First-principles data

clean Si(111)-2×2 with adatoms, band of the symmetric Si-H stretch of SiH2 bonded to C and Si (one mode per cell) at the reacting site after the step SiH3CH3(g) → SiH2CH3* + H* (at an adatom and the nearest rest atom (bare Si and bare Si)), cell area 1.5 nm² / r2SCAN+rVV10 (remark: the product may have lower forms) / mean length of the stretching bonds 1.490 Å / Cartesian force constant between the bond's two atoms (along the bond) 16.0 eV/Å²
hydroxylated (101) face of α-cristobalite SiO<sub>2</sub> with 4.9 OH nm⁻² present as single silanols, band of the Mo-O stretch of OH bonded to Mo (mixed with the motion of the slab's own bonds; one mode per cell) at the reacting site after the step O-MoCl4* + H2O → O-MoCl3(OH)* + HCl (earlier: MoCl5 binds at O-H and loses Cl as HCl), cell area 1.6 nm² / r2SCAN+rVV10 (remark: the product may have lower forms) / mean length of the stretching bonds 1.857 Å / Cartesian force constant between the bond's two atoms (along the bond) 21.1 eV/Å²